solid Zn4(C5H9O)4(Et)4 (C5H9O has SMILES [O-]C1CCCC1), crystallizing as discrete molecules in P21, with Z = 2 for the primitive cell by rev-vdW-DF2 -> mean r(Zn–C) 1.965 Å, mean r(Zn–O) 2.093 Å, minimum intermolecular H–H distance 2.10 Å, shortest intermolecular C···H distance 2.78 Å, minimum intermolecular C–C distance 3.60 Å, shortest intermolecular Zn···C distance 4.08 Å
an O vacancy with added S near the interface of amorphous HfO2 on amorphous In3GaZn2O8, 0.5 Å into the amorphous In3GaZn2O8 from interface 1 by HSE06 (remark: one site in one model) -> net spin moment of the cell at charge +1 1 Bohr magnetons, nearest-neighbour distance of the S atom (S–Zn), q = +1 2.229 Å, IAO-based partial atomic charge on S at total charge +1 -0.38 e, maximum on-site spin moment from Hirshfeld partitioning, on S, charge state +1 0.58 Bohr magnetons
amorphous GaZnO_x (Ga/Zn = 1/1), O atom (bonded to 1 Ga and 3 Zn; 3.87 Å from the defect) at interstitial H (charge -1; as H on metal; nearest metals Zn at 1.7 Å, Zn at 1.8 Å, Ga at 2.5 Å, Zn at 3.1 Å and Ga at 3.3 Å) by LAK on r²SCAN geometries (remark: such values missed their lab check; a learned potential made the glass; usually not the lowest form at this charge) -> C_Q (e²qQ/h) of ¹⁷O -3.10 MHz
CuAl (C2/m), cell with β = 125° by PBEsol + defect scattering theory (remark: not checked against measurements; this defect holds the excess only below a site fraction of about 3e-03 at 400 °C) -> residual resistivity per at.% of excess Al (dilute limit, with Cu vacancy as the compensating defect, at the 4i Cu site whose nearest neighbor is Al at 2.49 Å) 5.32 μΩ cm
polar Pca2_1 Hf0.5Zr0.5O2(001) slab between the (110) faces of two molybdenum electrodes shorted together, 8 cation layers thick, ordered alloy, bcc Mo strained to match the film, abrupt interfaces, single domain, polarization relative to cubic fluorite, 1/2 extra H per outermost cation at the top interface, P pointing toward that interface by r²SCAN+rVV10 (remark: not checked against measurements) -> out-of-plane polarization at the film center normalized to the bulk value 104 %
α-quartz silica, F_O-F_i pair, charge -1, spin 1/2, about C1 symmetry, nucleus: O with 2 Si at 1.60 to 1.63 Å, 1.63 Å from the atom with the most spin by r²SCAN on HSE06 geometries (remark: this charge is never the stable one; in a test radical the isotropic part was over 25% off the all-electron value) -> ¹⁷O hyperfine coupling (Axx + Ayy + Azz)/3 -45.0 MHz, ¹⁷O dipolar hyperfine coupling T (A∥ = a_iso + 2T) -4.39 MHz
gaseous [ZnCl(SH)]2 by PBE0-D3(BJ) -> total dipole moment 1.21 D, highest occupied molecular orbital (HOMO) energy -8.24 eV, theoretical HOMO-LUMO energy gap 6.55 eV, ZPVE 58.8 kJ/mol, standard-state entropy at 298 K 435 J/(mol K), harmonic wavenumber of the strongest infrared band 415 cm-1
freestanding (001)-oriented rutile GeO2 (P42/mnm) film 7 cation layers thick, clean surface by r²SCAN+rVV10 (remark: not checked against measurements) -> specific surface energy (mean of both faces) 2.60 J m-2, total energy minus that of the bulk rutile (P42/mnm) phase 901.1 meV per cation, size of the vacuum-level shift from one face to the other 0.00 eV
SiBr4 adsorption complex on an isolated two-dimensional MoS2 single layer, molecular adsorption, coverage 0.72 nm⁻² by r²SCAN+rVV10 -> substrate deformation energy E_def,sub 0.00 eV, adsorbate preparation energy 0.00 eV, interaction energy between the deformed adsorbate and the deformed surface -0.45 eV, Ec^nl contribution to E_ads -0.35 eV, ΔZPE_ads 0.01 eV, highest adsorbate harmonic frequency 490 cm-1
charge-compensated La/Ge co-doped polar orthorhombic ZrO2 (Pca2_1) with La on 12.5% and Ge on 6.25% of cation sites and vacancies on 3.12% of O sites, fully relaxed, single Zr26La4Ge2O62 SQS by HSE06 on r²SCAN+rVV10 geometries (remark: not checked against measurements; the polar phase is strongly distorted; a more distorted form of the stress-free polar phase is lower) -> theoretical energy gap (counting any defect levels) 4.98 eV
the gas-phase dissociation Ta(tBu)F4⁺ → Ta(tBu)F3⁺ (rearranged) + F by ωB97M-V//ωB97X-D3(BJ) (remark: not checked against measurements) -> dissociation energy at 0 K 3.86 eV
decomposition of surface-bound CH3NC(CH3)NCH2 to surface-bound CH3NC(CH3)NCH and hydrogen adatom on Ni(111) by rev-vdW-DF2 (remark: this method missed its lab check) -> activation energy from the adsorbed reactant 0.57 eV, ETS relative to the gas-phase reactant -2.03 eV
perovskite-phase SrHfO3 with 1 hafnium substituted for strontium and 1 strontium vacancy for every 8 formula units, lowest-energy config. found, stress = 0, s.g. Pmm2 by r²SCAN+rVV10 (remark: not checked against measurements) -> effective coordination number (ECN) of hafnium 5.9, maximum atomic displacement of Hf relative to its ideal position 0.58 Å, maximum atomic displacement of O relative to its ideal position 0.75 Å
Σ17(410)[001] symmetric tilt grain boundary of fcc silver by r2SCAN (remark: not checked against measurements) -> interfacial work of separation 1.60 J m-2
wurtzite Al0.75Sc0.25N with O on 12.5% of the anion sites and compensating vacancies on 4.17% of the cation sites, stress-free, one quasi-random Al34Sc12N42O6 cell, lowest unconstrained path found for polarization reversal in 48 formula units by PBEsol (remark: not checked against measurements) -> activation barrier for ferroelectric switching 65.7 meV per formula unit
amorphous In-Ga-Zn-O (In:Ga:Zn = 2:1:1), In atom (bonded to 6 O at 2.15 to 2.27 Å), quenched, defect-free, sample ID 7 by r²SCAN with semicore states (remark: such values missed their lab check, which had only other elements; a learned potential made the glass) -> C_Q (e²qQ/h) of ¹¹⁵In -144 MHz
4H-silicon carbide, Ge_C, 4H, C(h) site, neutral defect, directionally averaged by r²SCAN + T-matrix and Boltzmann transport (remark: this method missed its lab check) -> concentration of defects at which the phonon thermal conductivity at 300 K falls by 10% 2.6e+18 per cm³, concentration of defects at which the phonon thermal conductivity at 300 K falls by 50% 6.1e+19 per cm³
amorphous Al2O3 with 7.2 OH/nm², reaction [C2H5O]* + Hf(NMe2)4 → NMe2* + [C2H5O]Hf(NMe2)3 (Hf(NMe2)4 = tetrakis(dimethylamido)hafnium) at a full inhibitor layer of ethanol (bound by EtOH + OH* → C2H5O* + H2O; 5.4 per nm²), surface cell area 1.11 nm² by HSE06-D3(BJ)//r²SCAN+rVV10 (remark: not checked against measurements; from a constrained structure, not a true saddle; one patch of a glass that a learned potential made; the products lie above the transition state; the slab has a lower form) -> ETS − E(separated reactants) 0.37 eV
SnF4(001), reaction Sn(acac)* + 3 F* → Sn vacancy + SnF3(acac)(g) at a top Sn atom (originally bonded to 6 F), 1.65 nm² cell by HSE06-D3(BJ)//r²SCAN+rVV10 (remark: not checked against measurements) -> etch product desorption energy 4.11 eV
chlorine-on-oxygen substitutional defect in InGaZnO4 (amorphous, 270 K/ps cooling), charge -1, as a chloride ion, with two electrons trapped near it, with Cl bonded to Ga at 2.56 Å, In at 2.65 Å, Ga at 2.67 Å, In at 2.86 Å by r2SCAN (remark: a learned potential made the glass) -> largest harmonic vibrational wavenumber with only the defect atoms free to move 254 cm-1, Bader charge of that Cl -0.68 e
unsupported (101) nanosheet comprising 8 cationic layers of orthorhombic Pca21-ZrO2, polar axis along c, 1 NH3 adsorbed on each surface per 37 Å² cell by r²SCAN+rVV10 (remark: not checked against measurements; it may have no barrier to the lower form; only metastable) -> d_1,2 (cation layers numbered from the P+ surface) 1.527 Å, d_2,3 (cation layers numbered from the P+ surface) 2.069 Å, d_3,4 (cation layers numbered from the P+ surface) 1.724 Å, d_4,5 (cation layers numbered from the P+ surface) 1.873 Å, d_5,6 (cation layers numbered from the P+ surface) 1.835 Å, d_6,7 (cation layers numbered from the P+ surface) 1.953 Å
gas-phase dissociation BMe2(OAc) → BMe2 + OAc by ωB97M-V//ωB97X-D3(BJ) (remark: not checked against measurements) -> bond dissociation energy at 0 K 5.83 eV
ordered Hf0.5Zr0.5O2 (P-1, No. 2), Bi_Hf, ordered alloy by r2SCAN -> nearest-neighbour Bi–O distance, charge state +1 2.08 Å, displacement of Bi from the lattice site in charge state +1 0.03 Å
SiCl4 on GaN(0001) terminated by a 3:1 mix of OH and H2O on the top Ga atoms, coverage 0.95 per nm², reacted: split into SiOCl3 (with O from the surface, unbound) and Cl (on Ga), 1 Si-Cl bond opened by rev-vdW-DF2//r²SCAN+rVV10 (remark: not checked against measurements; the slab has an unscreened polarization field; the surface is metastable, as it has a lower form; other products may be lower) -> energy change on reactive adsorption of the gas-phase molecule (negative if exothermic) -1.55 eV
Mo(OH)(ads) → MoO(ads) + H(ads) on Si-terminated Mo3Si(110) by RPBE//rev-vdW-DF2 (remark: the barrier may be too low, as DFT didn't follow the whole path) -> activation energy from the adsorbed reactant 1.41 eV
Mo adatom on Si-precovered Mo(321) (16.2 Si/nm²), supercell area of 1.11 nm² by optB88-vdW//rev-vdW-DF2 (remark: the same calculation in rev-vdW-DF2 missed its lab check on clean surfaces; the surface itself rearranges; the layer rearranges into a higher form than its reference, and a lower one may exist) -> formation energy relative to the Mo bulk phase 0.20 eV, adsorption energy difference from the bare surface (positive if weaker) -0.30 eV
SiHF2* → SiHF* + F* on Co/Si-terminated CoSi(100) by r²SCAN+rVV10//rev-vdW-DF2 (remark: the same calculation in rev-vdW-DF2 missed its lab check; the slab's lower magnetic state isn't used) -> activation energy from the adsorbed reactant 0.72 eV
reaction cyclo[C(CH(CH3)2)CHCHC(CH3)(O)CHCH]* → cymene* + O* on Ru(10-15), cymene: p-cymene by harmonic transition-state theory on rev-vdW-DF2 (remark: this method missed its lab check on barriers) -> base-10 logarithm of the forward reaction rate constant in s⁻¹ at 200 °C 10.4, base-10 logarithm of the forward reaction rate constant in s⁻¹ at 300 °C 10.8, base-10 logarithm of the forward reaction rate constant in s⁻¹ at 400 °C 11.1, log10 of the backward rate constant in site⁻¹ s⁻¹ at 300 °C and unit coverages -1.4
wurtzite ZnO with Hf on 4.17% of the cation sites and compensating vacancies on 4.17% of the cation sites, stress-free, one quasi-random Zn44Hf2O48 cell by r²SCAN+rVV10 (remark: this method missed its lab check) -> high-frequency dielectric constant perpendicular to the c axis 4.27, high-frequency dielectric constant parallel to the c axis 4.34
HfO2 (hafnium oxide) (Pca21, No. 29), Au_Hf, at the chemical-potential limit giving the lowest formation energy, Δμ(Au) = 0 eV, Δμ(Hf) = -9.15 eV (elemental references) by r²SCAN with HSE06 band edges (remark: not checked against measurements) -> ΔEf(q = +1) with the Fermi energy at the VBM 2.35 eV, ΔEf(q = 0) with the Fermi energy at the VBM 3.67 eV, ΔEf(q = -1) with the Fermi energy at the VBM 5.34 eV, ΔEf(q = -2) with the Fermi energy at the VBM 8.32 eV, ΔEf(q = -3) with the Fermi energy at the VBM 11.77 eV, defect formation energy at mid-gap 2.23 eV
Ti-terminated rock-salt TiN(111) / MnP-type NiSi(010) junction, stack given from the bottom upwards, 15:4 matched surface cells, coherency strain up to 3%, azimuthal misorientation 6° between successive crystals' close-packed rows by PBEsol (remark: the same calculation in r2SCAN missed its lab check; an idealized interface) -> adhesion work Wa of NiSi on underlying TiN 4.41 J m-2
hydroxylated β-Ga2O3(010), with 5.8 terminal OH and 5.8 bridging OH per nm², reaction O-H* + SnBr4 → O-SnBr3* + HBr (first ligand exchange), 1.37 nm² cell by ωB97M-V//r²SCAN+rVV10 (remark: not checked against measurements) -> ΔE_ads before reaction (negative if bound) -1.63 eV, E(separated products) − E(separated reactants) 0.02 eV, energy of reaction from isolated reactants to isolated products, at the best site identified -1.01 eV, reaction energy to the adsorbed product state, referenced to the separated reactants, before desorption -0.37 eV, energy needed to release the adsorbed product into the gas phase 0.39 eV